{"compound": "NbRbOBr₄", "space_group": "C2", "system": "at 300 K", "method": "r²SCAN+rVV10", "κ_L [W/(m K)]": 1.2, "isotopically pure lattice thermal conductivity [W/(m K)]": 1.2, "phonon thermal conductivity κ_ph in grains of size 100 nm [W/(m K)]": 1.0, "lattice contribution to the thermal diffusivity [mm²/s]": 0.85, "volumetric heat capacity at constant volume [MJ/(m³ K)]": 1.37, "anharmonic linewidth/frequency (heat-capacity-weighted, %)": 3.5}
{"compound": "Cd₄HgTe₅", "space_group": "R3m", "system": "at 300 K", "method": "r²SCAN+rVV10", "κ_L [W/(m K)]": 1.3, "isotopically pure lattice thermal conductivity [W/(m K)]": 1.3, "phonon thermal conductivity κ_ph in grains of size 100 nm [W/(m K)]": 0.98, "lattice contribution to the thermal diffusivity [mm²/s]": 1.1, "volumetric heat capacity at constant volume [MJ/(m³ K)]": 1.17, "anharmonic linewidth/frequency (heat-capacity-weighted, %)": 4.7}
{"compound": "ZnMg₂Se₂S", "space_group": "Cmc2₁", "system": "at 300 K", "method": "DFT (r2SCAN)", "κ_L [W/(m K)]": 11, "isotopically pure lattice thermal conductivity [W/(m K)]": 11, "phonon thermal conductivity κ_ph in grains of size 100 nm [W/(m K)]": 4.9, "lattice contribution to the thermal diffusivity [mm²/s]": 6.7, "volumetric heat capacity at constant volume [MJ/(m³ K)]": 1.59, "anharmonic linewidth/frequency (heat-capacity-weighted, %)": 1.1}
{"compound": "Sn₂Rh", "space_group": "I4/mcm", "system": "at 600 K", "method": "DFT (r2SCAN)", "remark": "metallic, and in good metals electrons carry most of the heat; by r2SCAN, their part is 39 W/(m K) at 300 K; the lattice part leaves out scattering by electrons, so may be too high", "lattice thermal conductivity along the a axis [W/(m K)]": 1.1, "phonon thermal conductivity along b [W/(m K)]": 1.1, "phonon thermal conductivity parallel to c [W/(m K)]": 1.4}